Calculated properties

compound, space group, system, method, remark, result
third transition state of the Ge-Sn cleavage reaction in the aqueous etching of GeSn by HF (modeled with the Ge(OH)₃-SnH₃ cluster), -, "3 further explicit waters, etchant at 1 mol/L, associative path; at this point: H transfer", ωB97M-V/SMD//B3LYP-D4, -, IAO partial charge of the central Ge 1.85 e; IAO partial charge of the leaving tin atom 0.15 e
Zr in place of Hf at the 180° domain wall on (010) in polar orthorhombic (Pca21) Hf0.5Zr0.5O2, -, "with the tetragonal pattern kept and the polar layers in register, cations ordered in planes that alternate along c, charge 0, defect at (0, 0, 0) of the non-polar parent's cell, one defect per 53 Å² of wall", PBEsol on r2SCAN+rVV10 geometries, not checked against measurements, "E_bind (defect–wall, positive when attractive) 0.019 eV; absolute difference in defect energy between the two domains 0.000 eV"
Al(CH₃)₂ClF(ads) → Al(CH₃)₂Cl(ads) + F(ads) on Al-terminated Al₃Ta(110), -, -, r2SCAN+rVV10//rev-vdW-DF2, this method puts whole depositions too far uphill, "surface reaction energy ΔE, each adsorbate in its own cell 0.17 eV"
boron-doped wurtzite Al₀.₇₅Sc₀.₂₅N (8.33% of cation sites), -, "(0001) film at -1% biaxial strain, one quasi-random Al32Sc12B4N48 cell, single domain", PBEsol, the same calculation in r2SCAN+rVV10 missed its lab check, "effective thin-film piezoelectric coefficient d33,f (substrate-clamped, along the surface normal) 8.52 pm/V"
Ti(NH)F₄* dissociation to Ti(NH)F₃* + F* on the TiN(100) surface exposing both N and Ti, -, -, optB88-vdW//rev-vdW-DF2, this method puts whole depositions too far uphill, "surface reaction energy ΔE, each adsorbate in its own cell -0.02 eV"
aqueous half-reaction [Co(NH3)2(H2O)4]³⁺ + e⁻ ⇌ [Co(NH3)2(H2O)4]²⁺, -, -, r2SCAN-D4/SMD//B3LYP-D4 with 12 explicit outer waters, the method's mean absolute error on like measurements is 0.30 V, E°_red (vs. SHE) 0.65 V
single Mg impurity in OSG (SiCOH) with a CH3/Si ratio of 1, -, "charge +2, Fermi level at mid-gap, mean over cells' lowest sites", HSE06 on r2SCAN geometries, not checked against measurements; the glass is a bond-switching model, insertion energy relative to an isolated Mg atom -0.89 eV
Pt, Fm-3m, C migration by the interstitial mechanism, RPBE + harmonic transition-state theory on rescaled r2SCAN geometries and vibrations, "the same calculation in r2SCAN missed its lab check on diffusivities; run without spin, though r2SCAN would give the crystal moments", log₁₀[D(100 °C)/(m² s⁻¹)] -20.1; log₁₀[D(400 °C)/(m² s⁻¹)] -13.9; log₁₀[D(800 °C)/(m² s⁻¹)] -11.0; apparent activation energy of the diffusion coefficient at 400 °C 1.03 eV; base-10 logarithm of the Arrhenius prefactor for diffusion in m²/s at 400 °C -6.2
the reaction SiCl3CH2CHCH2* → SiCl2CH2CHCH2* + Cl* on Si-terminated IrSi(011) (axes b < a < c), -, -, optB88-vdW//rev-vdW-DF2, the same calculation in rev-vdW-DF2 missed its lab check, transition-state energy relative to the adsorbed reactant 0.98 eV; E_TS − E(gas-phase reactant) -0.31 eV
polar Pca2₁ phase of HfO₂ with 6.25 cat.% Si, -, "(001) film at +1% biaxial strain, one quasi-random Hf30Si2O64 cell, uniform polarization reversal with oxygen crossing the cation planes, through Pbcm", r2SCAN+rVV10, the polar phase is strongly distorted, mean anion displacement relative to the cations 0.855 angstrom; path-averaged effective charge of an anion -2.06 e
clean (101̄0) surface of InN, -, "reaction H2O(g) → OH* + H* (dissociative adsorption; OH goes to the In atom and H to the N atom) at two bonded surface atoms (bare In and bare N), 1.61 nm² cell", rev-vdW-DF2//r2SCAN+rVV10, not checked against measurements, "adsorption energy before reaction, E(adsorbed) − E(separated) -0.72 eV; ΔE_rxn from the separated reactants to the product -2.03 eV"
"antipolar orthorhombic (Pbca) HfO2 with Zr on 75% of the cation sites, with the dopants filling adjacent cation planes in turn, normal to the polar phase's a axis", -, "stress-free, Zr24Hf8O64 cell", r2SCAN, -, shortest lattice parameter of the pseudocubic cell 5.035 angstrom; intermediate pseudocubic lattice parameter 5.089 angstrom; length of the longest pseudocubic cell edge 5.260 angstrom
interstitial O in amorphous InGaZnO4, -, "at a site where it rests at charge 0 as a peroxide ion, with O bonded to In at 2.15 Å, Ga at 2.20 Å, In at 2.30 Å, and O bonded to Ga at 1.95 Å, Zn at 2.13 Å", r2SCAN, "a learned potential made the glass; not checked against measurements, and a related check on crystals missed; a single hole may be bound too weakly; one site in one model; includes a lasting rearrangement of the glass", E_CBM - E(0/−) 0.28 eV; E_CBM - E(−/2−) 0.95 eV; E(0/−) - E_VBM 1.01 eV; E(−/2−) - E_VBM 0.34 eV
ZrO2, P42/nmc, Hf on Zr's site, DD-RSH-CAM, -, "nearest-neighbor Hf-O distance (charge state +2) 2.00 angstrom; Hf displacement from the ideal lattice site, charge state +2 0.29 angstrom; nearest-neighbor Hf-O distance (charge state 0) 2.07 angstrom; Hf displacement from the ideal lattice site, charge state 0 0.00 angstrom"
"substrate-free HfO₂ film 6 cation layers thick, cut parallel to the (110) plane of the tetragonal P42/nmc crystal", -, "indexed on a 3.6 × 3.6 × 5.2 Å cell, with 1 × (O added as a peroxide) on each face per 26 Å² cell", PBEsol on r2SCAN+rVV10 geometries, not checked against measurements, E_rel of the parent crystal (reference: bulk monoclinic P21/c) 134.8 meV per cation
PdAsS, "P2₁3, #198", r2SCAN structure, PBEsol, -, ρ₀λ product (constant mean free path approximation) 20.0 ×10⁻¹⁶ Ω m²